(Li, P)-codoped w-GaN with Li on 4.17% and P on 4.17% of cation sites, 0 GPa, Ga₄₄Li₂P₂N₄₈ quasirandom supercell, single configuration by HSE06 (remark: not checked against measurements) → lattice parameter a 3.173 angstrom, c-axis lattice parameter 5.160 angstrom
wurtzite ZnO [P6₃mc], oxygen vacancies, 1e20 neutral defects per cm³ at 300 K, in the relaxation time approximation by HSE06 (partly with r2SCAN force constants) + T-matrix and Boltzmann transport (remark: the same calculation in r2SCAN missed its lab check; a lower structure may have been missed; this charge state may not be the stable one) → frequency below which phonons contribute 50% of κL 1.7 THz, phonon MFP at 50% thermal conductivity accumulation 200 nm
InGaZnO4 [P2/m], W on In's site next to a vacancy of In, with its cations ordered, in its lowest form at each charge by HSE06 (remark: the supercell may bias an open shell's anisotropy; a charge isn't stable at this strain; not checked against measurements) → formation energy relative to the unstrained crystal at +1.5% hydrostatic volume strain, charge -1, Fermi energy at the valence band edge 30 meV, change in defect formation energy at +2% biaxial strain in the (001) plane for charge state -1, with the Fermi level at the VBM 126 meV
atomic H adsorbed on Ru(0001) precovered with 7.9 CO per nm², 1.02 nm² cell by r2SCAN+rVV10//rev-vdW-DF2 (remark: the same calculation in rev-vdW-DF2 missed its lab check on clean surfaces) → ΔE_form, H₂(g) reference -0.58 eV, ΔE_ads relative to the clean surface (positive = weaker adsorption) 0.15 eV
SiCl₄/fluorinated m-HfO₂(1̄11) (18.3 F nm⁻²), coverage 0.76 × 10¹⁴ cm⁻², molecular state by r2SCAN+rVV10 (remark: the surface is metastable, as it has a lower form) → shortest nonbonded Cl···Hf distance between adsorbate Cl and surface Hf 3.80 angstrom, largest change in silicon-chlorine bond length on adsorption 0.018 angstrom
reaction Co(tmeda)Cl2* + SiI3* → Co(tmeda)Cl* + SiClI3* on Co/Si-terminated CoSi(100), tmeda: tetramethylethylenediamine by RPBE//rev-vdW-DF2 (remark: close to its periodic image, so may depend on the cell's size; the barrier may be too low, as DFT didn't follow the whole path; the barrier may be far too high, as the path may not begin at the reactant's lowest pose) → transition-state energy relative to the separately adsorbed reactants 1.45 eV
Au₂TiAl [Fm3̄m], (001) single crystal, in-plane transport perpendicular to [110], fully diffuse surface scattering (p = 0) by RPBE + a Boltzmann size-effect model (remark: not checked against measurements; its bulk resistivity comes from a calculation that missed its lab check; the lattice has imaginary phonons at 295 K in one or more functionals) → 295 K resistivity of a square nanowire, 5 nm × 5 nm cross-section 77.4 uOhm cm, 295 K resistivity of a square nanowire, 10 nm × 10 nm cross-section 63.4 uOhm cm, 295 K resistivity of a square nanowire, 20 nm × 20 nm cross-section 57.1 uOhm cm
GaAs [F4̄3m], Mn_Ga substitutional defect at a 90° Shockley partial with As core, Burgers vector 1/6⟨112⟩, line along ⟨110⟩, glide plane (111), core structure: glide set, with the double-period reconstruction, one defect per 16.0 Å of line by r²SCAN → nearest-neighbour distance of Mn in the bulk, charge state -1 2.49 angstrom, Löwdin atomic charge on Mn in the bulk (q = -1) 1.06 e, Hirshfeld-projected atomic moment of manganese in the bulk for defect charge -1 4.35 μB
bare W(110) surface, reaction [C2H5O]* + MoCl5 → Cl* + [C2H5O]MoCl4 at a full inhibitor layer of ethanol (bound by EtOH → C2H5O* + ½ H2; 6.7 per nm²), 1.48 nm² surface unit cell by rev-vdW-DF2//r2SCAN+rVV10 (remark: not checked against measurements; other bonds change too) → energy change of reaction from isolated reactants to adsorbed products -1.63 eV
gas-phase dissociation IrCp(thf) → Ir(thf) + Cp, thf: tetrahydrofuran by r2SCAN-D4//ωB97X-D3(BJ) (remark: not checked against measurements; includes a large, rough spin-orbit shift; a ground state's spin is unsure) → bond dissociation energy at 0 K 3.52 eV
gas-phase reaction InCpCl2 → InCl2 + Cp by PBE0-D3(BJ) → d_min(In-C) to the leaving ligand in the reactant 2.307 angstrom, longest In-C bond length to the leaving ligand in the reactant 3.280 angstrom, total bond order to the leaving ligand (Wiberg-Mayer analysis) 1.02, Bader charge of the leaving ligand in the reactant -0.34 e, non-ZPE-corrected dissociation energy to fragments in their unrelaxed geometries 247 kJ/mol
amorphous SiO₂ surface bearing 4.1 OH groups per nm², HfCl4 adsorbed on a full inhibitor layer of butylphosphonic acid (bound by BuPO3H2 + OH* → PC4H10O3* + H2O; 3.4 per nm²), in-plane cell area 1.45 nm², pressure of the gas 10 Pa by transition-state theory on ωB97M-V//r2SCAN+rVV10 (remark: not checked against measurements; one patch of a glass that a learned potential made; the slab has a lower form; with estimated vibrations) → log10 θ_mol,eq (fractional, non-reactive) at 250 °C 0.0
thermal ALD of Ni2Si on Ni-terminated δ-Ni2Si(100) (axes b < a < c) from Ni(dmap)2, then Si3H8, doses: 10 Pa for 2 s then 100 Pa for 10 s, with 5 s purges, dmap: 1-dimethylamino-2-propoxide by a mean-field microkinetic model on optB88-vdW//rev-vdW-DF2 (worse than guessing on published processes) (remark: this model missed its lab check; growth from the precursor alone may be false; the model has no sink for the precursor's carbon, so any that stays limits growth; saturation is unsure, as dense layers rebuild the surface; no growth of Ni2Si, with solid SiO2 favoured; that may be false, as this functional puts deposition too far uphill; not yet steady) → net Ni gain per ALD cycle at a substrate temperature of 200 °C 0.013 atoms/nm², net Si gain per ALD cycle at a substrate temperature of 200 °C 0.027 atoms/nm²
Pd [Fm3̄m], slip by 1/2[110] on the (001) plane by r²SCAN → Burgers vector magnitude of the slip 2.765 angstrom
Ge_Se in free-standing monolayer 2H-WSe₂ by r2SCAN+rVV10 (remark: such values missed their lab check) → transition level ε(0/+1) measured from the VBM -0.27 eV, transition level ε(0/+1) measured down from the CBM 1.97 eV, ε(+1/0) vs. vacuum -5.61 eV, transition level ε(-1/0) measured from the VBM 0.75 eV, transition level ε(-1/0) measured down from the CBM 0.96 eV, ε(0/-1) vs. vacuum -4.60 eV
oxidative attack of peracetic acid on the Si–Sn bond of SiH₃–SnH₃ (a cluster mimicking SiGeSn) in aqueous medium, 3 additional explicit water molecules, 1 M etchant, single-step oxidation by LC-ωPBE-D3(BJ)/SMD//B3LYP-D4 (remark: this method missed its lab check) → free energy of the pre-reaction complex with respect to the isolated reactants at 25 °C 22.7 kJ/mol, Gibbs energy of the transition state relative to the separated reactants (Si-O forms, Sn-O forms, Si-Sn breaks, O-O breaks and 2 H transfers, 25 °C) 122.1 kJ/mol, ΔG(separated reactants → product complex) at 25 °C -404.2 kJ/mol
amorphous indium gallium zinc oxide with an atomic ratio of In:Ga:Zn = 4:1:1, In atom (with a share of the trapped electrons; neighbours O at 2.04, 2.14, 2.17 and 2.21 Å; nearest metal In at 3.14 Å; 1.96 Å from the defect) at an O vacancy (charge 0; the missing O was bonded to 4 In; nearest metals In at 1.6 Å, In at 2.0 Å, In at 2.2 Å, In at 2.6 Å and Ga at 3.7 Å) by r2SCAN ΔSCF (remark: not checked against measurements; a learned potential made the glass; it may ionize in a larger cell) → In 3d BE shift vs. mean In BE of the defect-free film -0.42 eV
bare TiN(100), reaction Mo(cht)(CO)3 → C10H7MoO3* + H* (by C-H scission, on the surface's metal atoms; Mo(cht)(CO)3 = tricarbonyl(cycloheptatriene)molybdenum) at a full inhibitor layer of butylphosphonic acid (bound by BuPO3H2 → PC4H10O3* + ½ H2; 5.6 per nm²), 1.78 nm² cell, gas at 10 Pa by transition-state theory on optB88-vdW//r2SCAN+rVV10 (remark: not checked against measurements; a surface atom is drawn up, over an unknown barrier; from a constrained structure, not a true saddle; its electronic state is in doubt; the final products' energy is unknown; with estimated vibrations) → log10(net TOF / s⁻¹) at 150 °C, without competing reactions -113.5, log10(net TOF / s⁻¹) at 250 °C, without competing reactions -92.4, log10(net TOF / s⁻¹) at 350 °C, without competing reactions -78.1
amorphous gallium zinc oxide (Ga:Zn = 1:1 in atomic ratio) with interstitial oxygen, peroxide site, bond lengths at q = 0: O–Zn 1.96 and 1.98 Å on one end, O–Ga 1.91 Å and O–Zn 2.17 Å on the other, EF = EC, μ_O = ½E(O₂) by r²SCAN (remark: a learned potential made the glass; not checked against measurements, and a related check on crystals missed; one site in one model) → defect formation energy, q = 0 0.75 eV, defect formation energy, q = -2 -1.43 eV
pristine Mo(110), O atom (in C10H14CuO4; bonded to C, and to 2 Mo of the surface; O-C 1.45 Å, O-surface Mo 2.10 to 2.18 Å) of the adsorbed product of the step Cu(acac)2 → Cu(acac)* + acac*, adsorption density 0.89 nm⁻² by PBEsol ΔSCF on r2SCAN+rVV10 geometries (remark: not checked against measurements; the product may have lower forms) → O 1s chemical shift from oxygen bonded to 2 H in the free H₂O molecule, vacuum-referenced by adding the adsorbate-free surface's work function -3.85 eV
gas-phase dissociative electron attachment e⁻ + GaMeCl2 → GaMeCl⁻ + Cl by CCSD(T)//ωB97X-D3(BJ) (remark: not checked against measurements) → thermochemical threshold at 0 K 2.48 eV
SnMe(NMe2)3 adsorbed on bare Cu(111), coverage 0.67 per nm², intact by rev-vdW-DF2 (remark: at best metastable, as a reacted form is lower in r2SCAN+rVV10) → shortest Sn_ads–Cu_surf bond distance 2.53 angstrom
ScCuSi [Pnma], r2SCAN structure, axes b < a < c by HSE06 → Fermi velocity averaged over the Fermi surface 3.70 ×10⁵ m/s
CH₃NH₂ on the Si-terminated (110) surface of Mo₃Si by r2SCAN+rVV10//rev-vdW-DF2 (remark: the same calculation in rev-vdW-DF2 missed its lab check) → adsorbate binding energy (negative = attractive) -1.37 eV, formation energy referenced to gas-phase CH₄, NH₃ and H₂ -0.22 eV
gas-phase reaction PtCp2 + H2O → PtCp(OH) + CpH by r2SCAN-D4//PBE0-D3(BJ) (remark: not checked against measurements; the saddle lies below the separated products; the barrier from the reactants' complex may be much higher) → ΔH^‡ at 298 K for one step, referenced to isolated reactants 31.0 kJ/mol
TiAl [P4/mmm], chemical (antisite) disorder, degree of long-range order η = 0.90, 1 for perfect order, 0 for a random alloy, no lattice vibrations, isotropic average by LDA + Kubo-Greenwood on PBEsol geometries (remark: not checked against measurements) → electrical resistivity in the T → 0 limit 78.7 uOhm cm
K_Pb at the 180° (100) domain wall in tetragonal PbTiO₃, film lattice parameters a and b pinned to SrTiO₃, defect charge -1, on site (0, 0, 0) of the non-polar prototype cell, one defect in every 65 Å² of wall plane, wall held planar throughout its motion by r2SCAN+rVV10 (remark: not checked against measurements) → pristine-wall migration barrier for the same area of wall 0.317 eV
the gas-phase ion-pair formation e⁻ + AlH2(hmds) → AlH2⁺ + hmds⁻ + e⁻, hmds: bis(trimethylsilyl)amido by ωB97M-V//ωB97X-D3(BJ) (remark: not checked against measurements) → thermochemical threshold at 0 K 9.21 eV
β-Si₃N₄, Mn substituting for Si, charge +1, spin 1, about Cs symmetry, nucleus: Si with 4 N at 1.72 to 1.75 Å, 2.95 Å from the atom with the most spin, mean of 2 alike by PBEsol on HSE06 geometries → net spin within the atom's Voronoi cell 0.010 electrons
Lu₃Ir [Pnma], DFT-r2SCAN optimised structure, c0 < a0 < b0 by LAK + Boltzmann transport with a constant mean free path (remark: the same calculation in r2SCAN missed its lab check; the mean Hall coefficient's sign depends on the scattering that is assumed) → ordinary RH (B ∥ a, B → 0, 295 K) -4.04 ×10⁻¹⁰ m³/C, ordinary Hall effect (OHE) coefficient in a weak b-axis magnetic field at 295 K (negative for electrons) 0.916 ×10⁻¹⁰ m³/C, weak-field ordinary Hall constant at 295 K for a c-axis field (positive if hole-like) -4.47 ×10⁻¹⁰ m³/C, direction-averaged ordinary low-field Hall coefficient RH at 295 K (negative for electrons) -2.53 ×10⁻¹⁰ m³/C
gas-phase reaction CH3CH2OH + Si(O)(OSiH3)3 → CH3CHOH + Si(OH)(OSiH3)3, second reactant: a molecular model of a non-bridging oxygen, which is an Si-O radical; surface modeled: silica by CCSD(T)//ωB97X-D3(BJ) (remark: not checked against measurements) → enthalpy of reaction at 298 K -119.3 kJ/mol
cubic Y₂O₃, Pd substituting for Y, substitutional site 8a, coordination number 6 with O ligands, mean bond length at the site 2.28 Å by DD-RSH-CAM (remark: a charge may not be stable) → photoluminescence linewidth at room temperature for recombination of a conduction-band electron with the defect in charge state 0 0.85 eV